compound	symmetry	case	functional	remark	result
Bi2Ge2Se5	P-3m1	-	r2SCAN+rVV10	-	compression modulus 40 GPa
Zr5N4	I4/m	(310) surface	r2SCAN meta-GGA	-	E_vac − EF 2.70 eV
SnSb12O20	I23	-	HSE06 hybrid DFT	-	minimum direct CB1–CB2 splitting near the CBM (HSE06, up to 5 eV) 0.20 eV
SrCo7Pd24	Pm-3m	(111) facet	r2SCAN meta-GGA	-	specific surface energy 1.36 J m-2
LiTi3O6	Cm	-	r2SCAN meta-GGA	the magnetic order is undecided	net spin moment 0.10 Bohr magnetons per atom
Ge3Te2Se	P-3m1	-	the study of doping limits (r2SCAN+rVV10, against HSE06's band edges)	-	n-type Fermi-level limit below EC 0.51 eV; p-type pinning level E_pin − E_VBM -0.78 eV
Y24Al7RhO48	P1	(-111) surface	r2SCAN meta-GGA	-	specific surface energy 1.14 J m-2
HfTiN2	P4/mmm	-	r2SCAN, harmonic	-	min ω_opt(Γ) (r2SCAN, < 0 if imaginary) 206 cm-1; r2SCAN wavenumber of the highest optical mode at Γ excluding the non-analytical term 563 cm-1; r2SCAN frequency of the softest cell-doubling mode (imaginary shown as negative) 79 cm-1; largest-magnitude imaginary frequency in the r2SCAN phonon spectrum (shown as negative, 0 if none) 0 cm-1; highest phonon frequency calculated with r2SCAN 647 cm-1; mean phonon wavenumber at the r²SCAN level 343 cm-1